Crystal & System & Method & Remark & Result \\
\hline
α-cristobalite SiO$_2$(101) with a single-silanol surface concentration of 4.9 × 10¹⁴ cm⁻² & reaction O-SiH3* + OH → O-SiH2(OH)* + H (ligand's substitution by a radical; following O-H* + SiH3(NiPr2) → O-SiH3* + HNiPr2; the grafted Si is bonded to one O of the surface), 1.63 nm² cell & HSE06-D3(BJ)//r²SCAN+rVV10 & - & calculated thin-slab E$_g$ including surface states prior to reaction 7.51 eV; highest occupied level of the slab relative to the vacuum level before the reaction -8.86 eV; vacuum-referenced LUMO level of the slab prior to the reaction -1.35 eV; calculated electronic gap of the thin slab model with its surface states following the reaction and release of any volatile product 7.55 eV; E$_{HOMO}$ − E$_{vac}$ of the slab after the reaction step with any gaseous product removed -8.89 eV; E$_{LUMO}$ − E$_{vac}$ of the slab after reaction, with any gaseous byproduct removed -1.34 eV \\
Si(100)(2×1) with two F atoms per dimer (one on each Si) & etch step (*Si)2(*SiF)SiF + F2(g) → (*Si)2SiF2 + *SiF2 (F2 breaking the Si-Si dimer bond; doped with P; P in place of a subsurface Si, two bonds from the site), 1.18 nm² cell & HSE06-D3(BJ)//r²SCAN+rVV10 & a state is metallic, and so sensitive to the k-mesh; for very heavy doping, and the dopant's effect is uncertain by about 0.1 eV; its electronic state is in doubt; its k-points omit Γ, so the gap may be too wide & calculated gap between the highest occupied and lowest unoccupied levels of the thin slab, surface states included, after the step and loss of any gaseous product 0.00 eV \\